Computed values

GGA-PBEsol run on TaVC2 [P-6m2], at 3 GPa finished: D(E_F) = 0.402 states/eV per atom, Fermi velocity averaged over the Fermi surface = 4.565 10⁵ m/s
GGA-PBE run on trigonal ordered PbGe0.5Sn0.5 [P3m1, trigonal], under 4 GPa pressure (remark: doubtful) finished: D(E_F) = 0.228 states/eV per atom, Fermi velocity averaged over the Fermi surface = 4.722 10⁵ m/s
GGA-PBE run on tetragonal Mg2BiTaN4 [I-4m2, tetragonal] finished: D(E_F) = 0.093 states/eV per atom
GGA-PBE run on orthorhombic PtNiSi2 [Pmc21, orthorhombic], -2.25% isotropic strain within the (001) plane finished: D(E_F) = 0.243 states/eV per atom, energy relative to the unstrained structure = 12.94 meV per atom, mean in-plane stress σ_∥ (positive = tensile) = -6.528 GPa
GGA-PBE run on monoclinic Fe4Ni [C2/m, monoclinic], -1.5% isotropic strain within the (100) plane finished: D(E_F) = 0.819 states/eV per atom, spin polarization P close to the Fermi level = -21.30 %, maximum local spin moment = 2.422 μB, energy relative to the unstrained structure = 3.939 meV per atom, mean in-plane stress σ_∥ (positive = tensile) = -4.084 GPa
WC run on orthorhombic WMn [Cmmm, orthorhombic] finished: D(E_F) = 0.815 states/eV per atom, Fermi velocity averaged over the Fermi surface = 4.556 10⁵ m/s, spin polarization P close to the Fermi level = 39.44 %, maximum local spin moment = 1.571 μB
r²SCAN run on monoclinic PtIr3GeSi3 [Pm, monoclinic] finished: D(E_F) = 0.220 states/eV per atom
GGA-PBEsol run on rhombohedral ErVC2 [R-3m, rhombohedral] finished: D(E_F) = 1.758 states/eV per atom, Fermi velocity averaged over the Fermi surface = 1.009 10⁵ m/s, spin polarization P close to the Fermi level = -85.91 %, maximum local spin moment = 2.707 μB
GGA-PBEsol run on monoclinic Pt2IrNiSi4 [Pm, monoclinic] finished: D(E_F) = 0.245 states/eV per atom
GGA-PBEsol run on ZnSiPAs [R3m], -1% biaxial strain in the (0001) plane finished: D(E_F) = 0.295 states/eV per atom, Fermi velocity averaged over the Fermi surface = 4.481 10⁵ m/s
GGA-PBE run on monoclinic CoMn3Te4 [C2/m, monoclinic] finished: D(E_F) = 0.511 states/eV per atom, spin polarization P close to the Fermi level = 27.65 %, maximum local spin moment = 3.779 μB
GGA-PBEsol run on orthorhombic ordered NiGe0.5Si0.5 [Pmc21, orthorhombic], under biaxial strain of +3% in the (001) plane, other dimensions fixed finished: D(E_F) = 0.315 states/eV per atom, energy relative to the unstrained structure = 23.79 meV per atom, mean in-plane stress σ_∥ (positive = tensile) = 9.420 GPa
GGA-PBE run on hexagonal ordered Sn0.5Ge0.5 [P63/mmc, hexagonal], under 4.5 GPa pressure finished: D(E_F) = 0.496 states/eV per atom
GGA-PBE run on trigonal PtMoSe3Te [P3m1, trigonal] finished: D(E_F) = 0.443 states/eV per atom
GGA-PBEsol run on hexagonal ordered Ta0.5Nb0.5C [P-6m2, hexagonal], +0.75% isotropic strain within the (10-10) plane finished: D(E_F) = 0.812 states/eV per atom, Fermi velocity averaged over the Fermi surface = 3.670 10⁵ m/s, energy relative to the unstrained structure = 2.436 meV per atom, mean in-plane stress σ_∥ (positive = tensile) = 4.988 GPa
revPBE run on rhombohedral Li2TaOsO6 [R3, rhombohedral] finished: D(E_F) = 0.352 states/eV per atom, spin polarization P close to the Fermi level = 51.89 %, maximum local spin moment = 1.408 μB
RPBE run on MnTe [Fm-3m] (remark: not the ground state) finished: D(E_F) = 0.495 states/eV per atom, Fermi velocity averaged over the Fermi surface = 5.168 10⁵ m/s, spin polarization P close to the Fermi level = 7.52 %, maximum local spin moment = 4.409 μB [measured: MnTe (NiAs type, P63/mmc): ordered moment = 5 μB (for Mn)]
RPBE+SOC run on GeSb [Fm-3m], +2% biaxial strain in the (001) plane (remark: doubtful) finished: D(E_F) = 0.556 states/eV per atom
PBE+D3 run on trigonal Sn4CuAu3 [P-3m1, trigonal], +1% isotropic strain within the (0001) plane finished: D(E_F) = 0.349 states/eV per atom
r²SCAN run on Pb2SbVO6 [P4/mmm] finished: D(E_F) = 0.262 states/eV per atom, spin polarization P close to the Fermi level = 84.02 %, maximum local spin moment = 1.356 μB
LDA run on tetragonal YCd4PO4 [P4/mmm, tetragonal], +2.4% isotropic strain within the (001) plane (remark: doubtful: the k-mesh, or the interpolation on it, may be too coarse) finished: D(E_F) = 0.014 states/eV per atom
WC run on rhombohedral V2CO [R-3m, rhombohedral] finished: D(E_F) = 0.521 states/eV per atom, Fermi velocity averaged over the Fermi surface = 4.199 10⁵ m/s
GGA-PBE run on rhombohedral Si2CGe [R3m, rhombohedral], +3% [0001] uniaxial strain finished: D(E_F) = 0.245 states/eV per atom, energy relative to the unstrained structure = 7.059 meV per atom, axial stress under uniaxial loading (tensile positive) = 5.455 GPa
GGA-PBE run on hexagonal Hf3Co3Ge2Si [P-62m, hexagonal] finished: D(E_F) = 0.712 states/eV per atom, spin polarization P close to the Fermi level = -9.92 %
r²SCAN run on orthorhombic CuZnInSb2 [Pmmm, orthorhombic], under 6 GPa pressure (remark: doubtful) finished: D(E_F) = 0.421 states/eV per atom
GGA-PBEsol run on monoclinic SrScC4 [C2/m, monoclinic] finished: D(E_F) = 0.187 states/eV per atom, Voigt–Reuss–Hill shear modulus = 41.95 GPa, modulus of elasticity (Hill average) = 108.7 GPa
LDA run on orthorhombic BaPb [Cmcm, orthorhombic] finished: D(E_F) = 0.400 states/eV per atom, Fermi velocity averaged over the Fermi surface = 3.877 10⁵ m/s
r²SCAN run on orthorhombic CoSi (cobalt monosilicide) [Pmmn, orthorhombic] finished: D(E_F) = 0.348 states/eV per atom, Fermi velocity averaged over the Fermi surface = 4.293 10⁵ m/s, spin polarization P close to the Fermi level = -13.49 %, maximum local spin moment = 0.620 μB
optB88-vdW run on CdGeS2 [I4/mcm] finished: D(E_F) = 0.394 states/eV per atom
GGA-PBE run on rhombohedral ordered Mg0.5Cd0.5WO3 [R3, rhombohedral] finished: D(E_F) = 0.543 states/eV per atom
r²SCAN run on tetragonal RbYCr2O6 [P4/mmm, tetragonal] finished: D(E_F) = 0.200 states/eV per atom, spin polarization P close to the Fermi level = 100 %, maximum local spin moment = 1.721 μB
r2SCAN+rVV10 run on trigonal ScGe2GaTe5 [P3m1, trigonal] finished: D(E_F) = 0.391 states/eV per atom